non-crystalline Al₂O₃ with 7.2 surface OH groups per square nanometer, reaction C2H5O* + H* → EtOH at a full inhibitor layer of ethanol (bound by EtOH + OH* → C2H5O* + H2O; 5.4 per nm²), 1.11 nm² surface unit cell by r2SCAN+rVV10 (remark: one patch of a glass that a learned potential made; the slab has a lower form) → H–O separation at the saddle point for the bond that forms 1.23 angstrom, O–H separation at the saddle point for the bond that breaks 1.20 angstrom, O–Al separation at the saddle point for the bond that breaks 1.93 angstrom, lower limit of the transition-state imaginary frequency 829 cm-1, zero-point energy (ZPE) correction to the activation barrier -0.10 eV
non-crystalline HfO₂ with 6.7 surface OH groups per square nanometer, reaction O-H* + MoOF4 → O-MoF4(OH)*, 1.19 nm² surface unit cell by r2SCAN+rVV10 (remark: one patch of a glass that a learned potential made; other bonds change too; the saddle may be that of another motion) → H–O separation at the saddle point for the bond that forms 0.96 angstrom, Mo–O separation at the saddle point for the bond that forms 1.76 angstrom, O–H separation at the saddle point for the bond that breaks 3.05 angstrom, lower limit of the transition-state imaginary frequency 209 cm-1
dried non-crystalline SiO₂ featuring exposed, strained Si sites and free OH groups at an areal density of 1.4 nm⁻², reaction BuSH → SBu* + H* (by S-H scission, opening one of the surface's Si-O bonds; BuSH = butanethiol), 1.45 nm² surface unit cell by r2SCAN+rVV10 (remark: one patch of a glass that a learned potential made; the slab has a lower form) → H–O separation at the saddle point for the bond that forms 1.43 angstrom, S–Si separation at the saddle point for the bond that forms 2.24 angstrom, S–H separation at the saddle point for the bond that breaks 1.49 angstrom, O–Si separation at the saddle point for the bond that breaks 2.02 angstrom, lower limit of the transition-state imaginary frequency 777 cm-1, ZPE contribution to the energy of the transition state measured from the separated reactants -0.02 eV
OH-terminated a-Ta₂O₅ (4.7 groups/nm²) following O–H* + Ru(C5H4C2H5)2(g) → O–Ru(C5H4C2H5)* + C5H5C2H5(g), reaction Ru(EtCp)* + H2 → RuH(EtCp)* + H* (with that H on an atom that held the fragment), 1.27 nm² surface unit cell by r2SCAN+rVV10 (remark: one patch of a glass that a learned potential made; the slab has a lower form) → H–O separation at the saddle point for the bond that forms 1.36 angstrom, Ru–H separation at the saddle point for the bond that forms 1.77 angstrom, H-H distance at the transition state, for a bond that the reaction breaks 0.95 angstrom, lower limit of the transition-state imaginary frequency 637 cm-1, ZPE contribution to the energy of the transition state measured from the separated reactants 0.10 eV
bare Ru(0001) surface, reaction CH3O3S* + H2 → MeSO3H + H* at a full inhibitor layer of methanesulfonic acid (bound by MeSO3H → CH3SO3* + ½ H2; 5.7 per nm²), 1.57 nm² surface unit cell by r2SCAN+rVV10 (remark: the reference surface relaxed to a lower form) → H–O separation at the saddle point for the bond that forms 1.24 angstrom, H-H distance at the transition state, for a bond that the reaction breaks 1.07 angstrom, smallest of the 3 scissile oxygen–ruthenium bond distances at the transition state 2.16 angstrom, longest oxygen–ruthenium distance in the transition state among the 3 such bonds broken in the reaction 3.18 angstrom, lower limit of the transition-state imaginary frequency 881 cm-1, ZPE contribution to the energy of the transition state measured from the separated reactants 0.04 eV
amorphous MoO₃, OH coverage 4.1 nm⁻² (native MoOx model), reaction OH* + H2 → H* + H2O, 1.46 nm² surface unit cell by r2SCAN+rVV10 (remark: one patch of a glass that a learned potential made) → H–O separation at the saddle point for the bond that forms 1.27 angstrom, Mo–H separation at the saddle point for the bond that forms 1.86 angstrom, H-H distance at the transition state, for a bond that the reaction breaks 0.93 angstrom, Mo–O separation at the saddle point for the bond that breaks 1.99 angstrom, lower limit of the transition-state imaginary frequency 605 cm-1, ZPE contribution to the energy of the transition state measured from the separated reactants 0.13 eV
hydroxylated MgO(111), with 13.1 bridging OH per nm², reaction OH* + aniline → NHPh* + H2O (surface group's replacement), 0.91 nm² cell by r2SCAN+rVV10 → TS distance between the H and O atoms that become bonded 1.06 angstrom, TS distance between the Mg and N atoms that become bonded 2.15 angstrom, R(N-H) in the transition-state geometry, bond broken 1.56 angstrom, TS bond length r(Mg–O), shortest of 3 bonds broken in the reaction 2.06 angstrom, TS bond length r(Mg–O), longest of 3 bonds broken in the reaction 2.34 angstrom, lower limit of the transition-state imaginary frequency 119 cm-1
bare W(110) surface, reaction C11H19O2* + H2O → Hthd + OH* at a full inhibitor layer of 2,2,6,6-tetramethyl-3,5-heptanedione (enol) (bound by Hthd → C11H19O2* + ½ H2; 1.3 per nm²), 1.48 nm² surface unit cell by r2SCAN+rVV10 → H–O separation at the saddle point for the bond that forms 1.27 angstrom, O–H separation at the saddle point for the bond that breaks 1.12 angstrom, smallest of the 4 scissile carbon–tungsten bond distances at the transition state 2.14 angstrom, longest carbon–tungsten distance in the transition state among the 4 such bonds broken in the reaction 2.43 angstrom, smallest of the 6 scissile oxygen–tungsten bond distances at the transition state 2.05 angstrom, longest oxygen–tungsten distance in the transition state among the 6 such bonds broken in the reaction 2.96 angstrom
AlN(0001), with NH2 on three in four of the top Al atoms and NH3 on the rest, reaction N-H* + Si(nPr)(OMe)3 → N-Si(nPr)(OMe)2* + MeOH (Si(nPr)(OMe)3 = trimethoxy(propyl)silane), 1.00 nm² cell by r2SCAN+rVV10 (remark: the polar slab has an unscreened field) → H–O separation at the saddle point for the bond that forms 1.06 angstrom, Si–N separation at the saddle point for the bond that forms 1.75 angstrom, N–H separation at the saddle point for the bond that breaks 1.48 angstrom, Si–O separation at the saddle point for the bond that breaks 2.32 angstrom, lower limit of the transition-state imaginary frequency 83 cm-1, ZPE contribution to the energy of the transition state measured from the separated reactants 0.04 eV
OH-covered Cu₂O(100) (5.6 bridging OH per nm²), a model for native Cu oxide, reaction O-H* + AlMe2(OiPr) → O-AlMe2* + iPrOH (AlMe2(OiPr) = isopropoxodimethylaluminium), 1.43 nm² surface unit cell by r2SCAN+rVV10 → H–O separation at the saddle point for the bond that forms 1.27 angstrom, Al–O separation at the saddle point for the bond that forms 1.88 angstrom, O–H separation at the saddle point for the bond that breaks 1.19 angstrom, Al–O separation at the saddle point for the bond that breaks 1.85 angstrom, lower limit of the transition-state imaginary frequency 1002 cm-1, ZPE contribution to the energy of the transition state measured from the separated reactants -0.06 eV
non-crystalline TiO₂ with 4.1 surface OH groups per square nanometer, reaction C5H13O3Si* + H2 → C5H14O3Si + H* at a full inhibitor layer of trimethoxy(propyl)silane (bound by Si(nPr)(OMe)3 + H* → SiC5H13O2* + CH4O; 2.0 per nm²), 1.46 nm² surface unit cell by r2SCAN+rVV10 (remark: one patch of a glass that a learned potential made) → H–O separation at the saddle point for the bond that forms 1.02 angstrom, H–Ti separation at the saddle point for the bond that forms 1.77 angstrom, H-H distance at the transition state, for a bond that the reaction breaks 1.30 angstrom, O-Ti interatomic distance at the TS geometry (shorter of two bonds broken in the reaction) 2.26 angstrom, oxygen–titanium distance in the transition state for the longer of the two such bonds broken in the reaction 2.68 angstrom, lower limit of the transition-state imaginary frequency 38 cm-1
hydroxylated monoclinic ZrO2(-111), with 4.5 bridging OH per nm², carrying the product of O-H* + RuO4 → O-RuO3(OH)*, reaction RuO3(OH)* + H2 → (RuO3(OH)·H2)* (with its H-H bond parted), 1.33 nm² surface unit cell by r2SCAN+rVV10 → H-O distance at the transition state (a bond that the reaction forms, shorter of two) 1.71 Å, H-O distance at the transition state (a bond that the reaction forms, longer of two) 1.72 Å, H-H distance at the transition state, for a bond that the reaction breaks 0.80 angstrom, lower limit of the transition-state imaginary frequency 530 cm-1, ZPE contribution to the energy of the transition state measured from the separated reactants 0.10 eV
OH-terminated wz-CoO(0001), 5.7 bridge-bonded OH per nm², a model for cobalt's native oxide, reaction BuSH → SBu* + H* (by S-H scission; BuSH = butanethiol), 1.40 nm² surface unit cell by r2SCAN+rVV10 (remark: an unconfirmed saddle) → H–O separation at the saddle point for the bond that forms 2.55 angstrom, S–Co separation at the saddle point for the bond that forms 2.43 angstrom, S–H separation at the saddle point for the bond that breaks 1.34 angstrom, lower limit of the transition-state imaginary frequency 55 cm-1
amorphous Si₃N₄ with 4.3×10¹⁴ cm⁻² NH₂ and 4.3×10¹⁴ cm⁻² NH, reaction N-H* + MoOF4 → N-MoF4(OH)*, 1.16 nm² surface unit cell by r2SCAN+rVV10 (remark: one patch of a glass that a learned potential made; the saddle may be that of another motion; the slab has a lower form) → H–O separation at the saddle point for the bond that forms 0.97 angstrom, Mo–N separation at the saddle point for the bond that forms 1.89 angstrom, N–H separation at the saddle point for the bond that breaks 3.60 angstrom, lower limit of the transition-state imaginary frequency 50 cm-1
a-Si₂N₂O with mixed termination (1.7 NH₂ + 3.4 OH + 3.4 NH per nm²), reaction OH* + aniline → NHPh* + H2O, 1.18 nm² surface unit cell by r2SCAN+rVV10 (remark: one patch of a glass that a learned potential made; the slab has a lower form) → H–O separation at the saddle point for the bond that forms 1.07 angstrom, Si–N separation at the saddle point for the bond that forms 1.94 angstrom, N–H separation at the saddle point for the bond that breaks 1.52 angstrom, Si–O separation at the saddle point for the bond that breaks 1.88 angstrom, lower limit of the transition-state imaginary frequency 537 cm-1
Mo(110), with half a layer of O in threefold hollows (2×1), reaction BuSH → SBu* + H* (by S-H scission, with the H going to the surface's O; BuSH = butanethiol), 1.12 nm² cell by r2SCAN+rVV10 → H–O separation at the saddle point for the bond that forms 1.40 angstrom, S–H separation at the saddle point for the bond that breaks 1.52 angstrom, lower limit of the transition-state imaginary frequency 905 cm-1
native oxide of tungsten, modeled as amorphous WO₃ with 4.1 OH per nm², reaction EtOH → OEt* + H* (by O-H scission; EtOH = ethanol), 1.46 nm² surface unit cell by r2SCAN+rVV10 (remark: one patch of a glass that a learned potential made) → H–O separation at the saddle point for the bond that forms 1.20 angstrom, O–W separation at the saddle point for the bond that forms 2.03 angstrom, O–H separation at the saddle point for the bond that breaks 1.22 angstrom, lower limit of the transition-state imaginary frequency 1134 cm-1
bare Cu(111) surface, reaction C5H7O2* + H2 → Hacac + H* at a full inhibitor layer of acetylacetone (enol) (bound by Hacac → C5H7O2* + ½ H2; 2.7 per nm²), 1.48 nm² surface unit cell by r2SCAN+rVV10 → H–O separation at the saddle point for the bond that forms 1.26 angstrom, H-H distance at the transition state, for a bond that the reaction breaks 0.99 angstrom, smallest of the 4 scissile oxygen–copper bond distances at the transition state 2.02 angstrom, longest oxygen–copper distance in the transition state among the 4 such bonds broken in the reaction 3.10 angstrom, lower limit of the transition-state imaginary frequency 923 cm-1, ZPE contribution to the energy of the transition state measured from the separated reactants 0.07 eV